First-principles data

Task: estimate the DFT (r2SCAN) result for AlNiSb (F-43m).
Answer: density 6.66 g/cm³, energy above competing phases 92 meV/atom, cohesive energy 3.95 eV/atom and states at Fermi level 0.26 per eV per atom

Q: What does DFT (r2SCAN) give for GeW6 (Cmcm)?
A: The density is 17.10 g/cm³, the energy above competing phases is 113 meV/atom, the cohesive energy is 7.27 eV/atom and the states at Fermi level is 0.43 per eV per atom.

Q: What does DFT (r2SCAN) give for AgBa2O3 (Immm)?
A: The density is 6.55 g/cm³, the energy above competing phases is -44 meV/atom and the cohesive energy is 4.62 eV/atom.

Task: estimate the DFT (r2SCAN) result for Ga2N3Si (Cm).
Answer: density 5.34 g/cm³, energy above competing phases 185 meV/atom and cohesive energy 4.80 eV/atom

Q: What does r²SCAN+rVV10 give for Cu5P2 (Ibam) (no spin)?
A: The density is 7.36 g/cm³, the cohesive energy is 4.00 eV/atom and the states at Fermi level is 0.258 per eV per atom.

Q: What does r²SCAN+rVV10 give for Au2MoPd2Te5 (P-1) (no spin)?
A: The density is 9.40 g/cm³, the cohesive energy is 3.72 eV/atom and the states at Fermi level is 0.284 per eV per atom.

Q: What does r²SCAN+U give for CoO5Sr2Y (Pnma)?
A: The density is 5.45 g/cm³ and the energy above competing phases is 139 meV/atom.

Task: estimate the DFT (r2SCAN) result for Sn2Sr (R-3m).
Answer: density 5.29 g/cm³, energy above competing phases 13 meV/atom, cohesive energy 3.36 eV/atom and states at Fermi level 0.12 per eV per atom

Task: estimate the DFT (r2SCAN) result for YFeCo3Ni (P-6m2).
Answer: density 7.55 g/cm³, energy above competing phases 123 meV/atom, cohesive energy 4.69 eV/atom and states at Fermi level 0.97 per eV per atom

Q: What does DFT (r2SCAN) give for CuIrMn2Sb2 (I-42d)?
A: The density is 8.94 g/cm³, the energy above competing phases is 9 meV/atom, the cohesive energy is 4.05 eV/atom and the states at Fermi level is 0.28 per eV per atom.

Q: What does r²SCAN+rVV10 give for Cu3SnO5 (P1)?
A: The density is 6.73 g/cm³, the energy above competing phases is 37 meV/atom and the cohesive energy is 4.49 eV/atom.

Task: estimate the r²SCAN+rVV10 result for Mg2O6PY (P2_12_12_1).
Answer: density 3.82 g/cm³, energy above competing phases 92 meV/atom and cohesive energy 5.99 eV/atom